DFT results

At the r²SCAN level, rhenium beryllium boride (Re₆BeB₂) (I4/mcm, tetragonal) shows a shear modulus of 171 GPa and a Young's modulus of 445 GPa.
According to r²SCAN, lutetium copper cobalt oxide (Lu₂CuCoO₆) (P2₁/c, monoclinic) has a shear modulus of 95 GPa and a Young's modulus of 247 GPa.
According to r2SCAN+U, FeSbO₄ (P2/c, monoclinic) has a shear modulus of 97.9 GPa and a Young's modulus of 252 GPa.
According to r2SCAN+rVV10, lead chromium oxide (PbCrO₃) (R3̄, rhombohedral) has a shear modulus of 31 GPa and a Young's modulus of 77 GPa.
At the r²SCAN level, EuAl2Sb2O7 (R32) shows a shear modulus of 28 GPa and a Young's modulus of 73 GPa.
At the r²SCAN level, strontium rhenium phosphide (SrRe₂P₂) (I4/mmm, tetragonal) (treated as non-magnetic) shows a shear modulus of 24 GPa and a Young's modulus of 66 GPa.
According to r²SCAN, YMgZn intermetallic (P6̄2m, hexagonal) has a shear modulus of 27.8 GPa and a Young's modulus of 72 GPa.
At the r²SCAN level, Ir₂Zn₂In intermetallic (P3̄m1, trigonal) shows a shear modulus of 41 GPa and a Young's modulus of 111 GPa.
At the r²SCAN level, Eu₃BN₃ (P4/mmm, tetragonal) shows a shear modulus of 45 GPa and a Young's modulus of 115 GPa.
At the GGA-PBE level, YRhGa (Pnma) shows a shear modulus of 28.6 GPa and a Young's modulus of 79 GPa.
At the r²SCAN level, Hf2NbB4N (P63/mmc) shows a shear modulus of 221 GPa and a Young's modulus of 524 GPa.
According to r²SCAN, VMo₃ intermetallic (P4/mmm, tetragonal) has a shear modulus of 107 GPa and a Young's modulus of 282 GPa.
According to r²SCAN, Sr2Cl3 (P42/mcm) (no spin) has a shear modulus of 10 GPa and a Young's modulus of 27 GPa.
At the r²SCAN level, Lu₂Cd intermetallic (P6₃/mmc, hexagonal) shows a shear modulus of 35.5 GPa and a Young's modulus of 89 GPa.
According to r²SCAN, MgBe4O5 (I-4) has a shear modulus of 117 GPa and a Young's modulus of 293 GPa.
At the r²SCAN level, tungsten ruthenium boride (W₂RuB₂) (Cmmm, orthorhombic) shows a shear modulus of 173 GPa and a Young's modulus of 443 GPa.
According to r2SCAN+rVV10, InTi₂C MAX phase has a shear modulus of 109 GPa and a Young's modulus of 260 GPa.
According to r²SCAN, yttrium copper germanide (YCuGe) (P6₃/mmc, hexagonal) has a shear modulus of 60 GPa and a Young's modulus of 149 GPa.
At the r2SCAN+U level, Ni₂SiO₄ spinel shows a shear modulus of 110 GPa and a Young's modulus of 283 GPa. In the lab, it shows a shear modulus of 106 GPa (spinel, single crystal, 298 K).
According to r²SCAN, lutetium tantalum tungsten boride (LuTaW₂B₈) (P6/mmm, hexagonal) has a shear modulus of 197 GPa and a Young's modulus of 479 GPa.
At the r2SCAN+rVV10 level, h-MgO (P63/mmc) shows a shear modulus of 67 GPa and a Young's modulus of 174 GPa. Experimentally, MgO (cubic, Fm-3m) has a Young's modulus of 320 GPa. Experimentally, MgO (periclase, Fm-3m) has a shear modulus of 130.3 GPa (298 K, isotropic average).
According to r²SCAN, La2O2(O2) (C2/m) has a shear modulus of 53 GPa and a Young's modulus of 141 GPa.
At the r²SCAN level, ZrBeSi (P63/mmc) shows a shear modulus of 123 GPa and a Young's modulus of 287 GPa.
At the r²SCAN level, Pt2Sn4Bi3 (R-3m) shows a shear modulus of 16 GPa and a Young's modulus of 44 GPa.
According to r²SCAN, copper rhodium selenide (CuRhSe₂) (R3m, rhombohedral) has a shear modulus of 37 GPa and a Young's modulus of 98 GPa.
At the r²SCAN level, barium gadolinium copper telluride (BaGdCuTe₃) (Cmcm, orthorhombic) shows a shear modulus of 17 GPa and a Young's modulus of 44 GPa.
At the r2SCAN+rVV10 level, thallium hafnium fluoride (Tl₂HfF₆) (Fm3̄m, cubic) shows a shear modulus of 6 GPa and a Young's modulus of 17 GPa.
According to r2SCAN+rVV10, KAlC₂O₆ (R3̄c, rhombohedral) has a shear modulus of 40 GPa and a Young's modulus of 102 GPa.
At the r2SCAN+rVV10 level, cesium niobium rhenium selenide (Cs₂Nb₃Re₃Se₆) (P6̄, hexagonal) shows a shear modulus of 20 GPa and a Young's modulus of 50 GPa.
According to r²SCAN, Re3Os6Pd (Amm2) has a shear modulus of 231 GPa and a Young's modulus of 579 GPa.
According to r²SCAN, calcium rhodium phosphide (CaRh₂P₂) (I4/mmm, tetragonal) has a shear modulus of 78 GPa and a Young's modulus of 199 GPa.
At the r²SCAN level, Ba2TiVO6 (I4mm) shows a shear modulus of 85 GPa and a Young's modulus of 209 GPa.